Calculated properties

Q: What does r2SCAN ΔSCF on r2SCAN+rVV10 geometries give for an O atom (in OH; bonded to H, and to Si of the surface; donating an H bond to O) of reacted O2 (split into 2 × OH (with H from the slab, on Si)) on H-terminated 4H-SiC(0001) (one H per surface Si) (1.02 nm⁻² coverage) (remark: not checked against measurements; other products may be lower)?
A: The core-level O 1s binding-energy shift (relative to O bonded to 2 H in gaseous H2O) is -2.89 eV, the initial-state part of the O 1s shift (relative to O bonded to 2 H in gaseous H2O) is 0.19 eV and the final-state (screening) part of the O 1s shift (relative to O bonded to 2 H in gaseous H2O) is -3.08 eV.

Task: estimate the LAK on r2SCAN geometries result for an O atom (bonded to 2 In and 1 Ga at 1.91 to 2.23 Å) in amorphous indium gallium oxide with an atomic In:Ga ratio of 1:2 (quenched sample no. 1, free of defects) (remark: such values missed their lab check; a learned potential made the glass).
Answer: quadrupole coupling C_Q of ¹⁷O 4.63 MHz

Task: estimate the transition-state theory on rev-vdW-DF2//r2SCAN+rVV10 result for the reaction SiH3* + H* → SiH2* + H2(g) (elimination from an adsorbed fragment; the group's H leaves with the other site's H) at the two atoms of one dimer (Ge-SiH3 and Ge-H) on otherwise hydrogen-terminated Ge(001) 2x1 surface (in-plane supercell area 2.56 nm²) (remark: not checked against measurements; a spin crossing wasn't calculated).
Answer: log10 of the rate constant of crossing the barrier in s⁻¹ (300 °C) -2.4, log10 of the rate constant of crossing the barrier in s⁻¹ (400 °C) 0.3 and log10 of the rate constant of crossing the barrier in s⁻¹ (500 °C) 2.3

Task: estimate the r2SCAN on HSE06 geometries result for the C(O)–V(O) complex in monoclinic HfO2 (charge +1, spin 1/2, on the O site with 4 Hf at a mean 2.20 Å and the O site with 3 Hf at a mean 2.08 Å, about C1 symmetry, nucleus: O with 3 Hf at 2.01 to 2.17 Å, 3.03 Å from the atom with the most spin) (remark: this charge is never the stable one).
Answer: quadrupole coupling eQVzz/h of ¹⁷O 0.75 MHz and net spin on the atom (in its Voronoi cell) 0.023 electrons

Task: estimate the DFT (r2SCAN) result for Cu substituting for W at the (112)[1-10] symmetric tilt grain boundary in C11b WSi2 (one solute atom per 0.82 nm²) (remark: not checked against measurements).
Answer: Rice-Wang change in the work of separation per solute atom (negative if embrittling) (solute at its most stable site on either fracture surface) -2.09 eV, change in the work of separation per area (solute at its most stable site on either fracture surface) -0.41 J/m² and free-surface segregation energy from a substitutional site in bulk WSi2 (negative if bound) (solute at its most stable site on either fracture surface) -2.61 eV

Q: What does LAK on r2SCAN geometries give for an O atom (neighbours In at 2.03 Å (which has 5 O), In at 2.06 Å (4 O), Zn at 2.06 Å (5 O); 3.49 Å from the defect) at an O vacancy holding one H (charge 0; as H on metal; the missing O was bonded to 1 In and 2 Zn; nearest metals Zn at 1.8 Å, Zn at 2.2 Å, Zn at 2.8 Å, In at 3.0 Å and Zn at 3.3 Å) in amorphous 1:1:2 indium-gallium-zinc oxide (remark: a learned potential made the glass; it may ionize in a larger cell; this form is never the stable one in HSE06)?
A: The net s spin on the atom (in its PAW sphere) is 0.008 electrons and the net p spin on the atom (in its PAW sphere) is 0.087 electrons.

Task: estimate the r2SCAN+rVV10 result for the reaction Si-O + CH3OH → Si-OCH3 + H-O of one molecule with one Si-O bond in amorphous-phase SiO2 (for one 1.63 Å Si–O bond chosen for its low-energy transition state, attacked Si coordinated by 4 O, leaving O by 2 Si, Si–O–Si angle 125°) (remark: this method missed its lab check on reaction energies; a learned potential made the glass).
Answer: free energy of reaction (each gas at 1 bar, 25 °C) -0.16 eV, free energy of reaction (each gas at 1 bar, 400 °C) 0.45 eV and free energy of reaction (each gas at 1 bar, 900 °C) 1.23 eV

Q: What does transition-state theory on r2SCAN+rVV10 give for the reaction MoOF4 → MoOF4* (between the inhibitors) at a full inhibitor layer of butanethiol (bound by BuSH → C4H9S* + ½ H2; 5.6 per nm²), less one molecule per cell, on clean TiN (100) facet (surface cell area 1.78 nm², p = 10 Pa) (remark: not checked against measurements; from a constrained structure, not a true saddle; other bonds change too; the adsorbed precursor is ionized, so this holds only at about one per cell; the product can fall back, so it assumes a further step that takes 1 s; the reference layer relaxed to a lower form; the top may be a constrained point on the way into the layer; with estimated vibrations)?
A: The log10 of the net rate per site in s⁻¹, ignoring competing reactions (250 °C) is 3.3, the log10 of the net rate per site in s⁻¹, ignoring competing reactions (400 °C) is 1.4 and the log10 of the net rate per site in s⁻¹, ignoring competing reactions (550 °C) is -1.4.